First-principles data

## Rb4Au6S5 (P-62c)
r2SCAN+rVV10 shifted to the HSE06 gap results
n∞: 2.28
high-frequency dielectric constant: 5.18
refractive index at 589 nm: 2.42
long-wavelength birefringence: 0.111
birefringence value (Δn) at λ = 589 nm: 0.157
direct absorption onset at α = 1 μm⁻¹: 3.02 eV